Formula; Space group; System; Method; Remark; Defect formation energy [eV]
YbCu₄Cd; F-43m; point defect Cd_Yb⁰, 24-atom cell, from the pure elements; MS2; doubtful: it includes the strain energy of another functional's geometry; 1.57
MgCd₅Se₂Te₄; P3m1; point defect V_Se⁰ (site 1 of 2), 36-atom cell, from the pure elements; rev-vdW-DF2; doubtful: it includes the strain energy of another functional's geometry; 2.62
Mg₂Ir₂Al; Immm; point defect V_Mg⁰, 30-atom cell, from the pure elements; r²SCAN; -; 3.28
Ga₃Al₃P₅As; P2; point defect V_P⁰ (site 2 of 3), 24-atom cell, from the pure elements; r2SCAN+rVV10; doubtful: it includes the strain energy of another functional's geometry; 4.15
Pd₃NiS₄; P4₂/m; point defect V_Pd⁰ (site 1 of 2), 32-atom cell, from the pure elements; r²SCAN; -; 2.55
Nb₃WMo₄; P4/mmm; point defect V_Nb⁰ (site 1 of 2), 32-atom cell, from the pure elements; HSE06; doubtful: it includes the strain energy of another functional's geometry; 5.54
CaLaInSn; F-43m; point defect Snᵢ⁰, 32-atom cell, from the pure elements; AM05; doubtful: it includes the strain energy of another functional's geometry; 0.75
Ti₂ZnAl; P4/mmm; point defect Al_Zn⁰, 32-atom cell, from the pure elements; PBEsol; -; -0.32
SrAl₂Se₂Te₂; Cccm; point defect Se_Te⁰, 28-atom cell, from the pure elements; HSE06; doubtful: it includes the strain energy of another functional's geometry; -0.75
CaPdZn₁₁; P-1; point defect V_Zn⁰ (site 6 of 7), 26-atom cell, from the pure elements; PET-OMAD-S (machine-learned potential); -; 0.95
AlTiTaO6; P42nm; neutral Ta-on-Al antisite, 36-atom cell, from the pure elements; PET-OMat-S+D3(BJ) (machine-learned potential); -; 1.47
Mo₂Ir₃Rh₃; P-6m2; point defect Mo_Ir⁰, 24-atom cell, from the pure elements; r2SCAN+rVV10+SOC; doubtful: it includes the strain energy of another functional's geometry; 0.25
Zn₆S₅Se; P31m; point defect V_Zn⁰ (site 1 of 3), 36-atom cell, from the pure elements; MACE-MPA-0 (machine-learned potential); -; 3.15
Hf3Zr3CN5; Pmm2; neutral Hf vacancy (site 2 of 3), 24-atom cell, from the pure elements; PBEsol; doubtful; 4.67
elpasolite-type K2LiFeF6; Fm-3m; neutral Li-on-Fe antisite, 40-atom cell, from the pure elements; r²SCAN; -; 4.49
MgPb₄S₅; Immm; point defect V_Pb⁰ (site 2 of 2), 30-atom cell, from the pure elements; rVV10; doubtful: it includes the strain energy of another functional's geometry; 2.12